{"formula": "trigonal Ce1 Fe1 I6", "sg": "P-31m", "xc": "r2SCAN+U+rVV10", "Fe-projected spin moment magnitude from a calculation with spin-orbit coupling [Bohr magnetons]": 3.65}